Calculated properties

Formula, Space group, Case, Functional, Remark, Net moment [μB per atom], experimental value
CoPd2Zn, "P4mm, tetragonal", +1.5% biaxial strain in the (001) plane, r2SCAN+SOC, "doubtful: the run may have ended in a false, metastable or unconverged electronic or spin state", 0.51, -
Mg2MnCl6, "C2/m, monoclinic", spins ferromagnetic, r2SCAN+rVV10, -, 0.56, -
Fe3SnTe2, "P63/mmc, hexagonal", -, r2SCAN+rVV10, -, 1.23, -
CoPtNi2, "I-4m2, tetragonal", -, DFT-PBEsol, -, 0.85, -
FrCrTe2, "R-3m, rhombohedral", on the lattice of FrCrSe2, DFT-PBEsol, -, 0.74, -
WCo5, Cmmm, -, DFT-PBEsol, -, 0.62, -
Ni6FeIr, P-3m1, -, DFT-PBEsol, -, 0.88, -
D019 Fe3Ge, "P63/mmc, hexagonal", spins up-up-down-down, DFT-r2SCAN, -, 0.00, "Fe3Ge (ε (hexagonal), P63/mmc): saturation moment per atom 1.65 μB"
V3Se4Te2, "P3m1, trigonal", -, optB88-vdW, -, 0.31, -
CrCu3, "Pmmn, orthorhombic", +2% biaxial strain in the (001) plane, DFT-r2SCAN, -, 0.00, -
FeCoPt, "Pnma, orthorhombic", -, MS1, -, 1.68, -
Rb2IrCl2Br4, "I4/mmm, tetragonal", on the lattice of Cs2IrCl2Br4, DFT-PBEsol, doubtful: the smearing may have much effect on the result, 0.10, -